Simulation summary

formula  space group  case  functional  result
Ga₄P₃N  Cm, No. 8  under biaxial strain of -1.2% in the (010) plane  SevenNet-l3i5 (machine-learned potential)  energy relative to the unstrained cell 2.366 meV/atom; mean in-plane stress, positive in tension -1.713 GPa
GaAl2BN4  P3m1  -  SCAN  calculated smallest direct gap 3.936 eV
W2Ni  Fm-3m  -  PBEsol  density of states within about 0.2 eV of the Fermi level 1.259 states/eV per atom; mean Fermi velocity 3.877 10⁵ m/s
ZrCdO₃  R3c, No. 161  -  vdW-DF2  bulk modulus 144 GPa